[HSE06 hybrid DFT] Na₂RbSc₃Te₆ [Cm]: d_avg (Te site to first-shell neighbours) = 3.061 Å
[DFT (PBEsol)] Pb₃Te₅Zn₂ [C2/m]: d_avg (Te site to first-shell neighbours) = 2.903 Å
[HSE06 hybrid DFT] Ag₂SiTe₃ [C2/c]: d_avg (Te site to first-shell neighbours) = 2.690 Å
[r2SCAN meta-GGA] LaTe₂ [P2₁/c]: d_avg (Te site to first-shell neighbours) = 3.289 Å